formula & system & functional & remark & result \\
\hline
gas-phase reaction SiF(CH3)3 → SiF(CH2)(CH3) + CH4 & - & PBE0-D3(BJ) & the same calculation in ωB97M-V missed its lab check on main-group barriers & single-step activation enthalpy at 298 K 356.1 kJ mol⁻¹; Eyring activation entropy at 298 K and 1 bar (single step) 11 J/(mol K) \\
the gas-phase abstraction SiH2Cl2 + CF3 → SiHCl2 + CHF3 & - & PW6B95-D3(BJ)//ωB97X-D3(BJ) & the same calculation in ωB97M-V missed its lab check on activation energies & enthalpy barrier at 298 K with respect to the free reactants on the doublet potential energy surface 14.0 kJ mol⁻¹ \\
gas-phase reaction Ti(NMe2)(OMe)3 → TiH(OMe)3 + MeN=CH2 & - & ωB97M-V//PBE0-D3(BJ) & not checked against measurements & single-step enthalpy barrier at 298 K 184.6 kJ mol⁻¹; Gibbs activation energy of the one-step reaction at 298 K and 1 bar 190 kJ mol⁻¹; Gibbs activation energy of the one-step reaction at 500 K and 1 bar 192 kJ mol⁻¹; Gibbs activation energy of the one-step reaction at 700 K and 1 bar 193 kJ mol⁻¹ \\
gas-phase silylation Al(CH3CH(CH3)O)(CH3)2 + SiH4 → Al(CH3CH(CH3)O)(SiH3)(CH3) + CH4 & - & PW6B95-D3(BJ)//ωB97X-D3(BJ) & not checked against measurements & activation enthalpy at 298 K relative to the separated reactants on the singlet surface 139.5 kJ mol⁻¹ \\
gas-phase reaction Ru(C2H5)Cp(CO)2 + Si(OH)(CH3)(OSiH3)2 → Ru(OSi(CH3)(OSiH3)2)Cp(CO)2 + C2H6 & second reactant: a molecular model of a silanol beside a methyl; surface modeled: a low-k organosilicate & ωB97M-V//ωB97X-D3(BJ) & not checked against measurements & activation enthalpy at 298 K relative to the separated reactants on the singlet surface 230.2 kJ mol⁻¹ \\
gas-phase reaction Al(dmap)Cl2 → Al(CH3)Cl2 + CH3N(CH3)CH2CHO & dmap: 1-dimethylamino-2-propoxide & CCSD(T)//PBE0-D3(BJ) & the same calculation in ωB97M-V missed its lab check on main-group barriers; the saddle lies below the separated products & single-step activation enthalpy at 298 K 295.3 kJ mol⁻¹ \\
gas-phase reaction TiI4 + H2O → TiI3(OH) + HI & - & ωB97M-V//PBE0-D3(BJ) & not checked against measurements; the barrier from the reactants' complex may be much higher & single-step enthalpy of the transition state relative to separated reactants at 298 K 42.1 kJ mol⁻¹; single-step Gibbs energy of the transition state relative to separated reactants at 298 K and 1 bar 78 kJ mol⁻¹; single-step Gibbs energy of the transition state relative to separated reactants at 500 K and 1 bar 104 kJ mol⁻¹; single-step Gibbs energy of the transition state relative to separated reactants at 700 K and 1 bar 130 kJ mol⁻¹ \\
gas-phase reaction Mo(NMe2)4 → MoH(NMe2)3 + MeN=CH2 & - & r2SCAN-D4//PBE0-D3(BJ) & not checked against measurements; the saddle lies below the separated products; the products need a change of spin & single-step enthalpy barrier at 298 K 95.2 kJ mol⁻¹ \\
gas-phase protolysis Co(tmeda)Cl2 + HI → Co(tmeda)ClI + HCl & tmeda: tetramethylethylenediamine & ωB97M-V//ωB97X-D3(BJ) & this method missed its lab check on activation energies & H(TS) − H(separated reactants) at 298 K on the quartet path 4.3 kJ mol⁻¹ \\
gas-phase reaction GaEt3 + H2S → GaEt2(SH) + C2H6 & - & CCSD(T)//PBE0-D3(BJ) & not checked against measurements; the barrier from the reactants' complex may be much higher & single-step enthalpy of the transition state relative to separated reactants at 298 K 41.6 kJ mol⁻¹ \\
gas-phase reaction MoH2Cp2 + Si(OH)(OSiH3)3 → MoHCp2(OH) + SiH(OSiH3)3 & second reactant: a molecular model of a lone silanol; surface modeled: silica & r2SCAN-D4//ωB97X-D3(BJ) & not checked against measurements & activation enthalpy at 298 K relative to the separated reactants on the singlet surface 173.3 kJ mol⁻¹ \\
gas-phase reaction HfI4 + Si(OH)(OSiH3)3 → Hf(OH)I3 + SiI(OSiH3)3 & second reactant: a molecular model of a lone silanol; surface modeled: silica & PW6B95-D3(BJ)//ωB97X-D3(BJ) & not checked against measurements; the saddle lies below the separated products; another of the model's groups binds in the highest saddle, which may lie too low & activation enthalpy at 298 K relative to the separated reactants on the singlet surface 2.0 kJ mol⁻¹ \\
the gas-phase reaction Nb((CH3)3CN)(N(CH3)2)3 → Nb((CH3)3CN)(CH3NCH2)(N(CH3)2) + HN(CH3)2 & - & rev-vdW-DF2//PBE0-D3(BJ) & the same calculation in ωB97M-V missed its lab check on main-group barriers; the saddle lies below the separated products & single-step activation enthalpy at 298 K 129.9 kJ mol⁻¹ \\
gas-phase reaction Ge(OtBu)4 + H2O → Ge(OH)(OtBu)3 + tBuOH & - & r2SCAN-D4//PBE0-D3(BJ) & not checked against measurements; the barrier from the reactants' complex may be much higher & single-step enthalpy of the transition state relative to separated reactants at 298 K 68.4 kJ mol⁻¹ \\
gas-phase addition pathway from MoOCl$_{4}$ + HCl to Mo(OH)Cl$_{5}$ & - & r2SCAN-D4//ωB97X-D3(BJ) & not checked against measurements & activation enthalpy at 298 K relative to the separated reactants on the singlet surface 82.1 kJ mol⁻¹ \\
silylation channel of the gas-phase SiH(CH$_{3}$)$_{3}$ + SiH$_{4}$ reaction leading to CH$_{3}$Si(CH$_{3}$)$_{2}$SiH$_{3}$ + H$_{2}$ & - & PBE0-D3(BJ)//ωB97X-D3(BJ) & not checked against measurements & activation enthalpy at 298 K relative to the separated reactants on the singlet surface 275.4 kJ mol⁻¹ \\